- amorphous InGaZnO₄, Zn atom (bonded to 4 O; 3.01 Å from the defect) at an O vacancy (charge +2; the missing O was bonded to 3 In; nearest metals In at 2.1 Å, In at 2.2 Å, In at 2.2 Å, Zn at 3.0 Å and In at 3.2 Å): r2SCAN (remark: such values missed their lab check; a learned potential made the glass) C_Q (e²qQ/h) of ⁶⁷Zn 24.9 MHz, electric-field-gradient (EFG) asymmetry η 0.46